Simulation summary

crystal; space group; system; functional; remark; result
In2Al2NP3; Pmm2; C_P center (site 1 of 2), site fraction 1/12; AM05; doubtful: it includes the strain energy of another functional's geometry; energy of substitution 2.48 eV
Zn6SiGe2O12; P1; -; r2SCAN-L; doubtful: it includes the strain energy of another functional's geometry; formation energy per atom -1.82 eV atom⁻¹
MoRu2Co; P-6m2; (11-20) surface, 8.1 Å film; r2SCAN+rVV10; -; vacuum work function 4.23 eV
Nb6Mn5Ru; Immm; -; r²SCAN; -; formation energy per atom -0.05 eV atom⁻¹